{"compound": "RbKS3", "space_group": "Cmc21", "system": "-1.5% uniaxial strain along [001]", "method": "LDA", "strain energy [meV/atom]": 0.482, "σ_uniaxial (tensile > 0) [GPa]": -0.413}
{"compound": "ordered WS1.5Se0.5", "system": "2D sheet, +1% in-plane uniaxial strain perpendicular to the shortest lattice vector", "method": "HSE06", "remark": "doubtful", "electron affinity χ [eV]": 3.34}
{"compound": "Ta-Ag compound TaAg3", "space_group": "Pm-3m, #221", "system": "+3% strain along the [111] axis, no transverse cell relaxation", "method": "AM05", "density of states within about 0.2 eV of the Fermi energy [states/eV per atom]": 1.835, "σ_uniaxial (tensile > 0) [GPa]": 6.106}
{"compound": "tantalum mononitride", "space_group": "P-6m2, #187", "system": "at the lattice parameters of WN", "method": "LDA (VWN)+SOC", "density of states within about 0.2 eV of the Fermi energy [states/eV per atom]": 0.026}
{"compound": "LiNbO3-type lithium tantalate", "system": "+2.4% equibiaxial strain in (0001), other strain components zero", "method": "PBEsol", "⟨dNN⟩ [Å]": 1.966, "shortest Li nearest-neighbour distance [Å]": 2.143, "longest Li–X distance (X = first-shell neighbor) [Å]": 2.298}
{"compound": "Nb-Ta compound NbTa2", "space_group": "P-3m1, #164", "method": "PBEsol+SOC", "remark": "doubtful: it includes the strain energy of another functional's geometry", "formation enthalpy [eV per atom]": 0.29}
{"compound": "Ti-Ta-Ru-Co compound TiTaRuCo5", "space_group": "Pmm2, #25", "method": "WC", "remark": "doubtful: it includes the strain energy of another functional's geometry", "formation enthalpy [eV per atom]": -0.26}
{"compound": "MoSiC2", "space_group": "P-4m2, #115", "system": "(001) in-plane biaxial strain of +1%", "method": "PET-OMat-S (machine-learned potential)", "strain energy [meV/atom]": 1.687, "mean in-plane normal stress in the tension-positive convention [GPa]": 2.227}
{"compound": "BeGeBi2", "space_group": "R3m, #160", "method": "MACE-MPA-0 (machine-learned potential)", "bulk modulus K [GPa]": 46}
{"compound": "KMgNiO6I", "space_group": "P312, #149", "system": "(0001) in-plane biaxial strain of +3.6%", "method": "r²SCAN", "atomic volume [Å^3/atom]": 16.0}
{"compound": "ordered Sn0.5Si0.5O2", "space_group": "P2, #3", "system": "-2% [010] uniaxial strain", "method": "r²SCAN", "conduction-band effective mass [m₀]": 0.48}
{"compound": "cesium hexachlorogermanate", "space_group": "Fm-3m, #225", "method": "MACE-MPA-0 (machine-learned potential)", "formation enthalpy [eV per atom]": -1.55, "experimental value": "formation enthalpy = -1451 kJ/mol, or -1.671 eV/atom (single crystal, 298 K)"}
{"compound": "Heusler LiAg2Sn", "method": "r²SCAN", "density of states within about 0.2 eV of the Fermi energy [states/eV per atom]": 0.228, "average Fermi velocity [10⁵ m/s]": 12.34}
{"compound": "Ga8Te3Se3S2", "space_group": "Cm, #8", "method": "PBE+D3(BJ)", "formation enthalpy [eV per atom]": -0.49}
{"compound": "HfZrTi2Ge4Si4", "space_group": "C2, #5", "system": "-2.4% [100] uniaxial strain", "method": "PBEsol", "theoretical bandgap [eV]": 0.00}
{"compound": "B3As2Sb", "space_group": "Cc, #9", "method": "PBE", "total energy with respect to the Imm2-ordered phase [meV/atom]": -2.389}